- Mg4PdAg2 in R-3m: r²SCAN elastic shear modulus 28.2 GPa, tensile modulus 73.6 GPa, Poisson ratio 0.31, density ρ 5.20 g/cm³, bulk modulus B 63.5 GPa, A^U 0.03
- Ir2PtRh in P4mm: r²SCAN elastic shear modulus 170 GPa, tensile modulus 434 GPa, Poisson ratio 0.28, density ρ 19.7 g/cm³, bulk modulus B 322 GPa, A^U 0.14
- O9Si3SnSr in P-6c2: r²SCAN elastic shear modulus 55.1 GPa, tensile modulus 143 GPa, Poisson ratio 0.30, density ρ 3.85 g/cm³, bulk modulus B 118 GPa, A^U 0.03
- AgIn5Y in P4/mmm: r²SCAN elastic shear modulus 18.6 GPa, tensile modulus 50.4 GPa, Poisson ratio 0.36, density ρ 7.43 g/cm³, bulk modulus B 58.5 GPa, A^U 0.36
- AlCo3Mn5Nb3 in P3m1: r²SCAN elastic shear modulus 91.9 GPa, tensile modulus 227 GPa, Poisson ratio 0.23, density ρ 7.91 g/cm³, bulk modulus B 142 GPa, A^U 0.16
- O12Ta2Y5 in C2/m: r²SCAN elastic shear modulus 73.7 GPa, tensile modulus 192 GPa, Poisson ratio 0.31, density ρ 6.51 g/cm³, bulk modulus B 164 GPa, A^U 0.23
- HfTiMn2 in P4/mmm: r²SCAN elastic shear modulus 39.5 GPa, tensile modulus 101 GPa, Poisson ratio 0.28, density ρ 8.53 g/cm³, bulk modulus B 76.1 GPa, A^U 0.86
- AgNb2Se4S2 in C2/m: r2SCAN+rVV10 elastic shear modulus 19.1 GPa, tensile modulus 49.3 GPa, Poisson ratio 0.29, density ρ 5.73 g/cm³, bulk modulus B 32.0 GPa, A^U 4.6
- Ga4Pd3SnSr2 in P-4m2: r²SCAN elastic shear modulus 23.1 GPa, tensile modulus 63.2 GPa, Poisson ratio 0.37, density ρ 7.11 g/cm³, bulk modulus B 77.9 GPa, A^U 0.41
- Cu7Pd4Pt in P-3m1: r²SCAN elastic shear modulus 65.5 GPa, tensile modulus 175 GPa, Poisson ratio 0.34, density ρ 11.2 g/cm³, bulk modulus B 179 GPa, A^U 1.0
- AuIr2Te4 in Fd-3m: r2SCAN+rVV10 elastic shear modulus 27.3 GPa, tensile modulus 75.1 GPa, Poisson ratio 0.37, density ρ 10.3 g/cm³, bulk modulus B 99.1 GPa, A^U 0.01
- Ca2CrO4Cl in Pbcm: r2SCAN+U elastic shear modulus 38.8 GPa, tensile modulus 96.6 GPa, Poisson ratio 0.25, density ρ 3.17 g/cm³, bulk modulus B 62.8 GPa, A^U 0.29
- CuGa2Rh3 in P-3m1: r²SCAN elastic shear modulus 87.0 GPa, tensile modulus 230 GPa, Poisson ratio 0.32, density ρ 10.7 g/cm³, bulk modulus B 214 GPa, A^U 0.53
- La2O21S6 in P-1: r²SCAN elastic shear modulus 19.7 GPa, tensile modulus 50.4 GPa, Poisson ratio 0.28, density ρ 3.25 g/cm³, bulk modulus B 35.2 GPa, A^U 0.83
- Mo5NbW2 in I4/mmm: r²SCAN elastic shear modulus 126 GPa, tensile modulus 326 GPa, Poisson ratio 0.30, density ρ 12.2 g/cm³, bulk modulus B 272 GPa, A^U 0.21
- C2FeN7Sr6 in P2_12_12: r²SCAN elastic shear modulus 29.0 GPa, tensile modulus 75.3 GPa, Poisson ratio 0.30, density ρ 4.16 g/cm³, bulk modulus B 61.0 GPa, A^U 0.18